DFT results

triclinic Mn2As3P5 (space group P1) by PBEsol+DMFT => maximum dynamically screened moment of a d shell in the paramagnetic state 0.107 μB, largest equal-time local magnetic moment of any d shell 1.724 μB, QP mass enhancement 1.238
ZrMo2SiC4 (space group P3m1), -1% biaxial strain in the (10-10) plane by PBEsol+DMFT => maximum dynamically screened moment of a d shell in the paramagnetic state 0.106 μB, largest equal-time local magnetic moment of any d shell 1.716 μB, QP mass enhancement 1.048
monoclinic Zr2CuPdAl2 (space group C2/m) by PBEsol+DMFT => maximum dynamically screened moment of a d shell in the paramagnetic state 0.000 μB, largest equal-time local magnetic moment of any d shell 0.767 μB, QP mass enhancement 1.003
tetragonal CrSi2 (space group I4/mmm) by PBEsol+DMFT => maximum dynamically screened moment of a d shell in the paramagnetic state 0.058 μB, largest equal-time local magnetic moment of any d shell 1.764 μB, QP mass enhancement 1.130